amorphous Si3N4 with 4.3 NH2 and 4.3 NH per nm², reaction N-H* + Mn(iPr-amd)2 → N-Mn(iPr-amd)* + HiPr-amd (Mn(iPr-amd)2 = bis(N,N'-diisopropylacetamidinato)manganese), 2.33 nm² cell / HSE06-D3(BJ)//r2SCAN+rVV10 (remark: not checked against measurements; its edge-sharing tetrahedra may be unusually reactive; one patch of a glass that a learned potential made; the slab has a lower form) / reaction energy (from the separated reactants to the adsorbed products) -1.50 eV / reaction energy (from the separated reactants to the separated products) -0.14 eV / reaction energy (from the separated reactants to the separated products, with the surface annealed) -0.25 eV / desorption energy of the gaseous product 1.37 eV
bare (110) face of tungsten, reaction Mo(MeCp)(CO)2(NO) → O* + C8H7MoNO2* (Mo(MeCp)(CO)2(NO) = dicarbonyl(methylcyclopentadienyl)(nitrosyl)molybdenum) at a full inhibitor layer of butanethiol (bound by BuSH → C4H9S* + ½ H2; 6.1 per nm²), less one molecule per cell,, 1.48 nm² cell / rev-vdW-DF2//r2SCAN+rVV10 (remark: not checked against measurements; a spectator ligand has slipped on or left its metal; the inhibitors move aside, over an unknown barrier; the reference layer relaxed to a lower form) / reaction energy (from the separated reactants to the adsorbed products) -1.87 eV
clean TiN(100), reaction Ru(EtCp)(NC4H4) → C11H12NRu* + H* (by C-H scission, on the surface's metal atoms; Ru(EtCp)(NC4H4) = (ethylcyclopentadienyl)(pyrrolyl)ruthenium) at a full inhibitor layer of bis(dimethylamino)dimethylsilane (bound by SiMe2(NMe2)2 → SiC4H12N* + C2H6N*; 1.1 per nm²), 1.78 nm² cell / optB88-vdW//r2SCAN+rVV10 (remark: not checked against measurements) / reaction energy (from the separated reactants to the adsorbed products) 0.42 eV
aminated m-HfO2(001) slab carrying bridge-bonded NH2 (3.8 nm⁻²) and bridge-bonded OH (3.8 nm⁻²), reaction [C4H9S]* + HfCl4 → Cl* + [C4H9S]HfCl3 at a full inhibitor layer of butanethiol (bound by BuSH + NH2* → C4H9S* + NH3; 3.8 per nm²), 1.06 nm² cell / r2SCAN+rVV10 (remark: not checked against measurements; the slab has a lower form) / reaction energy (from the separated reactants to the separated products) 0.75 eV
bare (0001) face of cobalt, reaction HfCp2Me2 → C12H15Hf* + H* (by C-H scission; HfCp2Me2 = bis(cyclopentadienyl)dimethylhafnium), 0.84 nm² cell / RPBE//r2SCAN+rVV10 (remark: not checked against measurements; its electronic state is in doubt; other bonds change too) / reaction energy (from the separated reactants to the adsorbed products) 1.38 eV
wurtzite-structure (B4) CoO(0001) with 5.7 bridging OH per nm², standing in for the native oxide of cobalt, reaction MoO2Cl2 → MoO2Cl* + Cl* at a full inhibitor layer of butanethiol (bound by BuSH + OH* → C4H9S* + H2O; 5.7 per nm²), less one molecule per cell,, 1.40 nm² cell / optB88-vdW//r2SCAN+rVV10 (remark: not checked against measurements; a product has no bond to the surface, and might desorb; a surface atom is drawn up, over an unknown barrier; this method nearly closes the oxide's gap) / reaction energy (from the separated reactants to the adsorbed products) -1.20 eV
bare NiAl(110), reaction Ru(dmbd)(CO)3 → C9H9O3Ru* + H* (by C-H scission; Ru(dmbd)(CO)3 = tricarbonyl(2,3-dimethylbutadiene)ruthenium), 0.92 nm² cell / RPBE//r2SCAN+rVV10 (remark: not checked against measurements; other bonds change too) / reaction energy (from the separated reactants to the adsorbed products) 1.40 eV
a-Al2O3 (7.2 OH/nm²), reaction O-[C8H11O2Si]* + MoCl5 → O-MoCl4* + [C8H11O2Si]Cl at a full inhibitor layer of trimethoxy(phenyl)silane (bound by SiPh(OMe)3 + H* → SiC8H11O2* + CH4O; 1.8 per nm²), less one molecule per cell,, 1.11 nm² cell / r2SCAN+rVV10 (remark: not checked against measurements; one patch of a glass that a learned potential made; the slab has a lower form) / reaction energy (from the separated reactants to the adsorbed products) -2.17 eV / reaction energy (from the separated reactants to the separated products) -0.34 eV
amorphous MoO3 with 4.1 OH/nm² (model of the native oxide on Mo), reaction Mo(MeCp)(CO)2(NO) → Mo(CO)2(NO)* + MeCp* (Mo(MeCp)(CO)2(NO) = dicarbonyl(methylcyclopentadienyl)(nitrosyl)molybdenum), 1.46 nm² cell / HSE06-D3(BJ)//r2SCAN+rVV10 (remark: not checked against measurements; a structure isn't fully relaxed; one patch of a glass that a learned potential made; other bonds change too) / reaction energy (from the separated reactants to the adsorbed products) -0.51 eV
bare (110) face of molybdenum, reaction C3H8N* + H2 → NMe3 + H* at a full inhibitor layer of trimethylamine (bound by NMe3 → C3H8N* + ½ H2; 3.3 per nm²), 1.54 nm² cell / rev-vdW-DF2//r2SCAN+rVV10 (remark: r2SCAN+rVV10 missed its lab check on layers' densities and losses) / reaction energy (from the separated reactants to the adsorbed products) -0.64 eV / reaction energy (from the separated reactants to the separated products) 0.05 eV / desorption energy of the gaseous product 0.69 eV
disordered RuO2 layer on Ru(0001), with 3.8 OH per nm² (a model of ruthenium's native oxide), carrying the product of O-H* + Ru(tmm)(CO)3 → O-Ru(CO)3(tmm·H)*, reaction Ru(CO)3(tmm·H)* + H2 → RuH(CO)3* + tmm·H2, 1.57 nm² cell / r2SCAN+rVV10 (remark: not checked against measurements; one patch of a glass that a learned potential made) / reaction energy (from the separated reactants to the adsorbed products) -0.72 eV / reaction energy (from the separated reactants to the separated products) 0.81 eV / reaction energy (from the separated reactants to the separated products, with the surface annealed) 0.27 eV / desorption energy of the gaseous product 1.54 eV
θ-TaN(0001), with a full layer of NH in the places of the next N, reaction Mo(CO)6 → Mo(CO)5* + CO, 0.89 nm² cell / optB88-vdW//r2SCAN+rVV10 (remark: not checked against measurements; a product has no bond to the surface, and might desorb; a structure isn't fully relaxed; its electronic state is in doubt) / reaction energy (from the separated reactants to the adsorbed products) 0.35 eV / reaction energy (from the separated reactants to the separated products) 0.62 eV / desorption energy of the gaseous product 0.27 eV
hydroxylated monoclinic ZrO2(-111), with 4.5 bridging OH per nm², reaction [C2H5O]* + MoCl5 → Cl* + [C2H5O]MoCl4 at a full inhibitor layer of ethanol (bound by EtOH + OH* → C2H5O* + H2O; 4.5 per nm²), 1.33 nm² cell / r2SCAN+rVV10 (remark: not checked against measurements; in the adsorbed product the ligand only bridges to the surface) / reaction energy (from the separated reactants to the adsorbed products) -2.10 eV
(2×2)-O/Ru(0001) with 1/4 ML of O at hcp sites, reaction Hf(MeCp)2Me(OMe) → Hf(MeCp)2Me* + OMe* (Hf(MeCp)2Me(OMe) = methoxo(methyl)bis(methylcyclopentadienyl)hafnium), 1.01 nm² cell / rev-vdW-DF2//r2SCAN+rVV10 (remark: not checked against measurements) / reaction energy (from the separated reactants to the adsorbed products) -1.54 eV
a-SiO2 (4.1 OH nm⁻²) bearing O-Ru(cymene)(chd·H)* from O-H* + Ru(cymene)(chd) → O-Ru(cymene)(chd·H)*, reaction Ru(cymene)(chd·H)* + H2 → RuH(cymene)(chd·H)* + H* (with that H on an atom that held the fragment), 1.45 nm² cell / r2SCAN+rVV10 (remark: not checked against measurements; a product has no bond to the surface, and might desorb; one patch of a glass that a learned potential made; other bonds change too; the precursor's own reaction is doubtful; the slab has a lower form) / reaction energy (from the separated reactants to the adsorbed products) -0.61 eV
bare WC(0001), ending in W, reaction MoO2Cl2 → MoO2Cl* + Cl*, 0.88 nm² cell / r2SCAN+rVV10 (remark: not checked against measurements) / reaction energy (from the separated reactants to the adsorbed products, with the surface annealed) -5.43 eV